| compound | space group | system | theory | result |
|---|---|---|---|---|
| Pt3Pd3Rh2 | C222 | - | PBEsol | reflectance at 589 nm 79.89 %; index of refraction at 589 nm 1.881; Im(ñ) at 589 nm 5.396; index of refraction at 193 nm 1.025; Im(ñ) at 193 nm 1.570 |
| HgPb4S3Se2 | I4/mmm | - | PBEsol | elastic stiffness c44 13.21 GPa; VRH Poisson's ratio 0.291; longitudinal sound velocity vl (polycrystalline) 3.206 km/s; transverse elastic wave velocity in the polycrystal 1.742 km/s; θD from the mean sound velocity 195.3 K |
| MgSrO4 | C2 | biaxially strained by +1.5% in the (100) plane | PBEsol | photon energy at which the absorption coefficient reaches 10 μm⁻¹ 3.459 eV; reflectance at 589 nm 10.76 %; index of refraction at 589 nm 1.976; Im(ñ) at 589 nm 0.000; index of refraction at 193 nm 2.247; Im(ñ) at 193 nm 0.218 |
| BaSiO3 | P212121 | - | HSE06 | computed energy gap 6.30 eV |